DFT results

Calculations on Au incorporated on the Mg sublattice (Au(Mg)) (10-fold site) in BaMg₈Al₄ [I4/mmm] (site fraction 1/32) with hybrid DFT (HSE06) yield a density of states within about 0.4 eV of the Fermi level of 0.328 states/eV per atom.
Calculations on Sc incorporated on the La sublattice (Sc(La)) in La₂RhPt₃Si₄ [C222] (site fraction 1/6) with hybrid DFT (HSE06) yield a density of states within about 0.4 eV of the Fermi level of 0.374 states/eV per atom.
With hybrid DFT (HSE06), we obtain for a neutral Mo vacancy (V(Mo)) in TaW₂Mo [Imm2] (calculated in a cell of 36 atoms) a density of states within about 0.4 eV of the Fermi level of 0.412 states/eV per atom.
With hybrid DFT (HSE06), we obtain for a neutral Au-on-Ge antisite (site 1 of 2) in Y8AuGe5 [I-4] (28-atom cell) a density of states within about 0.4 eV of the Fermi level of 0.536 states/eV per atom.
With DFT (r2SCAN), we obtain for α-tungsten diphosphide a density of states within about 0.4 eV of the Fermi level of 0.298 states/eV per atom.
Calculations on MgRuRhSi [F4̄3m] with r2SCAN+SOC yield a density of states within about 0.4 eV of the Fermi level of 0.333 states/eV per atom.
Calculations on Cd incorporated on the Mg sublattice (Cd(Mg)) (next to 12 Mg) in Mg₇Sb [Fm3̄m] (site fraction 1/28) with SOGGA yield a density of states within about 0.4 eV of the Fermi level of 0.384 states/eV per atom.
With DFT (LDA), we obtain for Ge incorporated on the Si sublattice (Ge(Si)) (5-fold site) in YIrSi₃ [I4mm] (site fraction 1/15) a density of states within about 0.4 eV of the Fermi level of 0.297 states/eV per atom.
Calculations on Li incorporated on the Sn sublattice (Li(Sn)) in Ni3Sn-type Mn₃Sn (site fraction 1/6) with HSE12s (remark: doubtful: the cell may not be fully relaxed) yield a density of states within about 0.4 eV of the Fermi level of 0.454 states/eV per atom, a spin polarisation near the Fermi level of -54.07 %, a net spin moment of the cell of 75.59 μB and a largest spin moment on one atom of 4.316 μB.
With MS-PBEl, we obtain for a neutral Ag vacancy (Vac(Ag)) (site 2 of 2) in VPd₁₂Ag₃ [P4/mmm] (calculated in a cell of 32 atoms) a density of states within about 0.4 eV of the Fermi level of 0.977 states/eV per atom.
With r2SCAN+SOC, we obtain for Al incorporated on the Ga sublattice (Al(Ga)) in ZrNbGa [I4/mmm] (site fraction 1/10) a density of states within about 0.4 eV of the Fermi level of 0.754 states/eV per atom.
With rVV10, we obtain for a neutral Pd-on-W antisite defect (Pd(W)) in WPd₂ [Immm] (calculated in a cell of 27 atoms) a density of states within about 0.4 eV of the Fermi level of 0.666 states/eV per atom.
Calculations on Zn substituting for Ge (next to 4 Ni, 4 Pd and 1 Ti) in TiPdNi2Ge2 [P4mm] (1 in 8) with DFT (LDA) yield a density of states within about 0.4 eV of the Fermi level of 0.918 states/eV per atom, a net spin moment of the cell of 0.001 μB and a largest spin moment on one atom of 0.001 μB.
Calculations on Co₆AlGe [P4/mmm] with SOGGA yield a density of states within about 0.4 eV of the Fermi level of 1.221 states/eV per atom, a spin polarisation near the Fermi level of -64.47 % and a largest spin moment on one atom of 1.614 μB.
With hybrid DFT (HSE06), we obtain for a neutral Ca vacancy (V(Ca)) in Ca₂MgPt₄Ge₃ [C222] (calculated in a cell of 30 atoms) a density of states within about 0.4 eV of the Fermi level of 0.387 states/eV per atom.
With DFT (PBEsol), we obtain for Ir6CoNi [C2/m] a density of states within about 0.4 eV of the Fermi level of 1.174 states/eV per atom, a spin polarisation near the Fermi level of -0.93 % and a largest spin moment on one atom of 1.042 μB.
With DFT (PBEsol), we obtain for Zr4Ru7Si6 [Im-3m] a density of states within about 0.4 eV of the Fermi level of 0.663 states/eV per atom.
With DFT (PBEsol), we obtain for Cu incorporated on the Pd sublattice (Cu(Pd)) in PtPd₃In₄ [R3] (site fraction 1/12) (remark: doubtful) a density of states within about 0.4 eV of the Fermi level of 0.227 states/eV per atom.
With GAM, we obtain for a neutral Pt vacancy (V(Pt)) in IrPtGe₂ [P2₁/m] (calculated in a cell of 32 atoms) a density of states within about 0.4 eV of the Fermi level of 0.253 states/eV per atom.
With DFT (PBEsol), we obtain for Si substituting for In in rock-salt InAs [Fm-3m] (6.25% Si) (remark: doubtful: the k-mesh, or the interpolation on it, may be too coarse) a density of states within about 0.4 eV of the Fermi level of 0.510 states/eV per atom.
Calculations on a neutral Pd-on-Sb antisite defect (Pd(Sb)) (site 2 of 2) in Pd₁₂InSb₃ [P4/mmm] (calculated in a cell of 32 atoms) with GAM yield a density of states within about 0.4 eV of the Fermi level of 0.488 states/eV per atom.
With BEEF-vdW, we obtain for Nb incorporated on the Sn sublattice (Nb(Sn)) in full-Heusler MnCo₂Sn (site fraction 1/8) a density of states within about 0.4 eV of the Fermi level of 0.408 states/eV per atom, a spin polarisation near the Fermi level of 50.55 %, a net spin moment of the cell of 41.01 μB and a largest spin moment on one atom of 3.380 μB.
With hybrid DFT (HSE06), we obtain for B incorporated on the C sublattice (B(C)) (next to 1 Si and 3 Ti) in Ti₂SiMoC₄ [P3m1] (site fraction 1/16) a density of states within about 0.4 eV of the Fermi level of 0.199 states/eV per atom.
With DFT (LDA), we obtain for Hf₂Zr₄CN₅ [Pmmm] a density of states within about 0.4 eV of the Fermi level of 0.311 states/eV per atom.
Calculations on Ba₂SrMg [P4mm] with mBEEF yield a density of states within about 0.4 eV of the Fermi level of 1.280 states/eV per atom.
With rev-vdW-DF2, we obtain for a neutral Rh vacancy (V(Rh)) in Ba₂RuRhGe₂ [P4̄m2] (calculated in a cell of 24 atoms) a density of states within about 0.4 eV of the Fermi level of 0.655 states/eV per atom.
With DFT (r2SCAN), we obtain for a neutral Si vacancy (14-fold site) in HfTiSi4 [F222] (36-atom cell) a density of states within about 0.4 eV of the Fermi level of 0.386 states/eV per atom.
Calculations on Y₃CoTe [P2₁/m] with DFT (PBEsol) yield a density of states within about 0.4 eV of the Fermi level of 0.948 states/eV per atom.
Calculations on a neutral Ti vacancy (V(Ti)) in TiIrGe [Pnma] (calculated in a cell of 24 atoms) with hybrid DFT (HSE06) yield a density of states within about 0.4 eV of the Fermi level of 0.360 states/eV per atom.
Calculations on In incorporated on the Sb sublattice (In(Sb)) (site 2 of 3) in GeSb₃Se₆ [P1] (site fraction 1/9) with HSEsol (remark: doubtful: the cells may differ in a second way, such as a distortion that only some of them made, so their differences needn't come from the stated change) yield a density of states within about 0.4 eV of the Fermi level of 0.176 states/eV per atom.
With mBEEF, we obtain for Zr incorporated on the Sc sublattice (Zr(Sc)) (14-fold site) in Sc₄Pt₂NiZn [R3̄m] (site fraction 1/16) a density of states within about 0.4 eV of the Fermi level of 0.635 states/eV per atom.
Calculations on In₇AlPSb₇ [Pm] with MS1 yield a density of states within about 0.4 eV of the Fermi level of 0.382 states/eV per atom.